Q: What does HSE06 (relaxed in HSE06) + transition-state theory with r²SCAN prefactors give for interstitial H in amorphous SnO2 (156-atom sample no. 2) (remark: a learned potential made the glass; the activation energy is too high, to judge by measurements on In-Ga-Zn oxides)?
A: The activation energy of diffusion for the defect in the +1 charge state, 100–400 °C is 1.60 eV and the lg(D0 / cm² s⁻¹), charge state +1, Arrhenius fit over 100–400 °C is -0.7.

Task: estimate the PBE0-D3(BJ)//ωB97X-D3(BJ) result for the gas-phase ligand exchange Ti(N(CH3)2)3Cp + Si2H6 → TiH(N(CH3)2)2Cp + CH3N(CH3)SiH2SiH3 (remark: not checked against measurements).
Answer: ΔrH(298 K) 35.0 kJ mol⁻¹

Task: estimate the r2SCAN result for a N_O center in bixbyite indium oxide (N↑ − N↓ equivalent to 1 μB at q = 0 and 0 μB at q = -1) (remark: this method missed its lab check).
Answer: (0/1-) thermodynamic transition level above the valence band edge 1.28 eV and (0/1-) thermodynamic transition level below the conduction band edge 0.38 eV

Q: What does LDA give for perovskite CaTiO3 with 2 Bi substituting for Ca and 1 Ca vacancy per 8 formula units (Pm-symmetry configuration, lowest in energy of those found, stress σ = 0, pseudocubic directions with c ≥ b ≥ a) (remark: the same calculation in PBEsol on the r2SCAN+rVV10 structure missed its lab check)?
A: The high-frequency dielectric constant along a is 6.79, the high-frequency relative permittivity ε∞ in the b direction is 6.61 and the ε^∞_cc is 6.83.

Task: estimate the r²SCAN-D4/SMD//B3LYP-D4 result for the aqueous oxidation of the Ga-P bond of GaCl2(H2O)-PH2 (a cluster model of GaP) by H2O2 (3 further explicit waters, etchant at 1 mol/L, multistep oxidation) (remark: this method missed its lab check; B3LYP-D4 and ωB97M-V disagree, so the saddle may be misplaced; the metal has fewer neighbors than in many solids, so may react far more easily than its film; the metal may hold too few waters; ωB97M-V's barriers on metals are below measured ones).
Answer: lg(k/s⁻¹) per bond from Eyring theory at 25 °C and c(etchant) = 1 mol/L 5.5

Task: estimate the r²SCAN+rVV10 result for a surface Ga atom (bonded to 3 N, and to O of the adsorbate; level with the adsorbate-free surface's top heavy atom) beside intact adsorbed O2 on bare GaN(10-10) surface (coverage 1.01 × 10¹⁴ cm⁻²).
Answer: smallest bond length d(Ga–N) 1.91 Å, max. Ga-N bond distance 1.97 Å and length of the Ga-O bond to the adsorbed species 1.86 Å

Q: What does harmonic transition-state theory on optB88-vdW//rev-vdW-DF2 give for the reaction HCOOH* → HCOO* + H* on Mo(110) precovered with 3.6 PF3 per nm² (1.12 nm² cell) (remark: the same calculation in rev-vdW-DF2 missed its lab check on clean surfaces' barriers; any barrier to entering the layer is left out)?
A: The common logarithm of the reaction probability per surface collision from the gas phase at 300 °C, layer blocking not included is 0.0.

Task: estimate the r²SCAN+rVV10 result for one H2 molecule on free-standing graphene with a four-atom hole (one C and its three neighbours) (activated complex for permeation) (remark: the spin state depends on the k-mesh).
Answer: magnetic moment from the integrated net spin density 1 μ_B

Q: What does HSE06 ΔSCF on r²SCAN+rVV10 geometries give for a Si atom (in C3H9Si; bonded to 3 C, and to O of the surface) of reacted SiMe3Cl (split into C3H9Si (on O) and Cl (on Al)) on hydroxylated (1-102) surface of α-Al2O3 with OH coverages of 4.1 nm⁻² (terminal) and 4.1 nm⁻² (bridging) (coverage 0.82 × 10¹⁴ cm⁻²) (remark: its lab check passed, but had no case like this; other products may be lower)?
A: The binding energy Eb of the silicon 2p3/2 level with respect to the vacuum level of the surface without adsorbates (calibrated to one measured line) is 106.35 eV.

Task: estimate the r²SCAN+rVV10 result for the reaction Si-H + NH3 → Si-NH2 + H2 of one molecule with one Si-H bond in Si52N56H16 model of Si-rich a-SiN:H with 13% hydrogen content (one 1.48 Å bond chosen for a low-energy saddle point, first coordination shell 1 H + 3 N around the attacked Si and 1 Si around the leaving H) (remark: the glass is a bond-switching model).
Answer: reaction zero-point correction ΔZPE (vs. free gas and empty glass, by-product outgassed) -0.18 eV

Task: estimate the DD-r²SCAN result for a nearest-neighbor C_N–C_N pair in zinc-blende boron nitride (most stable geometry for each charge state) (remark: not checked against measurements).
Answer: lowest principal value of the elastic dipole tensor for q = -1, EF = E_VBM (positive = expansive) 2.3 eV, middle of the three eigenvalues of the elastic dipole P, charge state q = -1, Fermi level pinned at the VBM, P > 0 for expansion 12.7 eV and P_max(q = -1, EF = E_VBM), largest eigenvalue of the elastic dipole tensor (positive = expansion) 15.7 eV

Task: estimate the r2SCAN result for a Ga atom (bonded to 4 O; 3.27 Å from the defect) at an O vacancy holding one H (charge -1; as H on metal; the missing O was bonded to 1 In, 1 Ga and 2 Zn; nearest metals Ga at 1.9 Å, Zn at 2.1 Å, In at 2.4 Å, Zn at 2.6 Å and In at 3.3 Å) in a-In–Ga–Zn–O with cation ratio In:Ga:Zn = 1:1:4 (remark: such values missed their lab check; a learned potential made the glass; it may ionize in a larger cell; metals trap two of the electrons, and in HSE06 such forms are almost never as stable as charge +1).
Answer: C_Q (e²qQ/h) of ⁷¹Ga -13.6 MHz and asymmetry parameter of the nuclear quadrupole interaction 0.69

Q: What does r²SCAN-D4//ωB97X-D3(BJ) give for the bimolecular gas-phase abstraction step OH + SiCl(CH3)3 → H2O + SiCl(CH2)(CH3)2?
A: The ΔrH(298 K) is -70.7 kJ mol⁻¹.

Task: estimate the r2SCAN result for N impurity at the fcc Cu Σ9 (114)[1-10] symmetric tilt GB (at interstitial sites, 3.69 atoms nm⁻² of solute) (remark: a lower structure may exist).
Answer: minimum N-Cu distance 1.98 Å, nitrogen solute charge by Bader partitioning -1.12 e and expansion normal to the boundary relative to the clean boundary 0.29 Å

Q: What does ωB97M-V/SMD//B3LYP-D4 give for the third activated complex formed as H3PO4 breaks the Si–N bond of SiF3-NHSiH3 (a cluster mimicking silicon nitride) in aqueous solution (6 further explicit waters, etchant at 1 mol/L, associative path; at this point: Si-O forms)?
A: The Wiberg index of the scissile Si–N bond to the leaving group is 0.50, the IAO charge on the central Si atom is 2.00 e, the charge of the departing N atom in the intrinsic atomic orbital basis is -0.95 e and the Wiberg bond index (WBI) for the incipient Si–O bond is 0.05.

Q: What does r²SCAN+rVV10 give for a single Si adatom on Pt(111) (remark: not checked against measurements; the program warned about an electronic state)?
A: The adsorption energy relative to the free atom (negative = bound) is -6.481 eV.

Task: estimate the ωB97M-V/SMD//B3LYP-D4 result for the second intermediate in the aqueous oxidation of the Si-Si bond of Si(SiH3)F2-SiH3 (a cluster model of silicon) by HO2⁻ (6 further explicit waters, etchant at 1 mol/L, multistep oxidation; at this point: adduct).
Answer: Si–Si(leaving group) Wiberg bond index 0.89, IAO charge on the central Si atom 1.18 e, charge of the departing Si atom in the intrinsic atomic orbital basis 0.30 e and WBI of the newly formed Si–O bond 0.51

Q: What does r2SCAN give for TiSi2 (space group P6222) (C40 structure, in tension along [2-1-10], other stresses relaxed)?
A: The lateral strain normal to both the tensile axis and [0001] at 15% elongation is -1.0 % and the lateral strain normal to both the tensile axis and [0001] at 17.5% elongation is -1.0 %.

Q: What does r2SCAN give for arsenic-substituted GaN in the layered hexagonal structure held planar, with 4.17% of anion sites occupied by As (unstrained Ga48N46As2 supercell) (remark: the same calculation in HSE06 missed its lab check)?
A: The theoretical E_gap (counting any defect levels) is 1.55 eV.

Q: What does DD-RSH-CAM give for an Ag_i center in orthorhombic strontium bismuth tantalate (space group Cmc21)?
A: The shortest Ag–O bond length, q = +3 is 1.96 Å, the shortest Ag–O bond length, q = +2 is 2.12 Å and the shortest Ag–O bond length, q = +1 is 2.21 Å.

Task: estimate the ωB97M-V//ωB97X-D3(BJ) result for the gas-phase dissociation WCl5(OtBu)⁻ → WCl5 + OtBu⁻ (remark: not checked against measurements; far from the other functionals).
Answer: dissociation energy D_0 4.97 eV

Task: estimate the PBEsol on rescaled r²SCAN geometries result for (111) cleavage with Nb replacing Co atoms at the fracture plane in cobalt disilicide (space group Fm-3m) (fluorite-type structure, 2.05 Nb per nm² (1 per 4 primitive surface cells), charge-neutral cell, cleaved between atomic planes 1.53 Å apart, Si-terminated on both sides) (remark: not checked against measurements).
Answer: change in unrelaxed cleavage energy per Nb atom with respect to the pristine crystal -0.39 eV, σ_max of the rigid traction–separation curve (estimated at the r²SCAN peak position) 28.1 GPa and estimated change in peak cohesive stress (σ_max − σ_max,pure)/σ_max,pure at the r2SCAN peak-traction opening -3.5 %

Task: estimate the transition-state theory with Eckart tunneling on PBE0-D3(BJ)//ωB97X-D3(BJ) result for the gas-phase silylation HfCl4 + Si2Cl6 → Hf(SiCl3)Cl3 + SiCl4 (remark: not checked against measurements).
Answer: base-10 logarithm of the limiting high-pressure rate constant k∞ in cm³ molecule⁻¹ s⁻¹ at 100 °C -40.4, base-10 logarithm of the limiting high-pressure rate constant k∞ in cm³ molecule⁻¹ s⁻¹ at 200 °C -35.1, base-10 logarithm of the limiting high-pressure rate constant k∞ in cm³ molecule⁻¹ s⁻¹ at 300 °C -31.6 and base-10 logarithm of the limiting high-pressure rate constant k∞ in cm³ molecule⁻¹ s⁻¹ at 400 °C -29.1

Task: estimate the PBE0-D3(BJ) on r²SCAN+rVV10 geometries result for the reaction Mg-O + H2 → Mg-H + H-O of one molecule with one Mg-O bond in amorphous MgSiO3 (at one 2.03 Å bond picked as typical, with the attacked Mg bonded to 5 O, and the leaving O to 1 Si and 2 Mg at angles of 121° and 124° to the bond) (remark: barely checked against measurements; a learned potential made the glass; other bonds change too; probably about 0.2 eV too low, to judge by coupled cluster on molecules; the search is unsure in glasses with a metal).
Answer: relative TS energy ΔETS (w.r.t. the gas-phase reactant and guest-free glass) 2.05 eV and barrier height from the molecule's lowest-energy configuration adjacent to the bond 1.78 eV